TaNbSb2 (Pmm2) by PET-MAD-S 1.6 (machine-learned potential) → E_form -0.08 eV/atom
AlGaScZn (No. 47) by SCAN (remark: doubtful: it includes the strain energy of another functional's geometry) → E_form -0.51 eV/atom
AgLiS (No. 216) by DFT-PBEsol → E_form -0.69 eV/atom
PtSi₂Y₃Zn₃ (No. 189) by DFT (r2SCAN) → E_form -0.84 eV/atom
Au₃Cs₃F₃KRb₂ (No. 8) by DFT (r2SCAN) → E_form -1.54 eV/atom
CuAg2Sn (I4/mmm) by DFT (r2SCAN) → E_form 0.11 eV/atom
AlAs₅Ga₂In₂ (No. 8) by DFT-PBEsol → E_form -0.28 eV/atom
AsGaIn₂N₂ (No. 156) by RPA@r²SCAN → E_form -0.09 eV/atom
Ba2SnNbO6 (Fm-3m) by hybrid DFT (HSE06) (remark: doubtful: it includes the strain energy of another functional's geometry) → E_form -2.56 eV/atom
scandium orthovanadate (No. 63) by DFT-PBEsol → E_form -2.96 eV/atom
N₃TaTiV (No. 174) by BEEF-vdW → E_form -1.09 eV/atom
SiTaV (No. 129) by TM → E_form -0.27 eV/atom
F₇LiLuY (No. 38) by DFT (r2SCAN) → E_form -4.01 eV/atom
Al3Ga2N4As (R3m) by DFT (r2SCAN) → E_form -0.92 eV/atom
CaRbSb (No. 129) by hybrid DFT (HSE06) → E_form -0.91 eV/atom
Ga₃HfPt₃Zr₂ (No. 38) by DFT-PBEsol → E_form -1.00 eV/atom
C₃MoTa₂V₃ (No. 156) by r²SCAN+SOC → E_form -0.54 eV/atom
HNTi (No. 216) by DFT (r2SCAN) → E_form -1.01 eV/atom
Ag₄O₃ (No. 141) by DFT-PBEsol → E_form -0.07 eV/atom
Nb₂Si₂V (No. 127) by DFT (r2SCAN) → E_form -0.66 eV/atom
CsNaSe (P42/mmc) by mBEEF → E_form -0.99 eV/atom
Ag₂GeHgTe₄ (No. 121) by PET-OMat-S (machine-learned potential) → E_form -0.12 eV/atom
ordered Y₂Se₁.₅S₁.₅ (No. 26) by LAK (remark: doubtful: it includes the strain energy of another functional's geometry) → E_form -2.19 eV/atom
ordered Bi₂Te₂.₂₅S₀.₇₅ (No. 6) by PET-OMAD-S+D3(BJ) (machine-learned potential) → E_form -0.24 eV/atom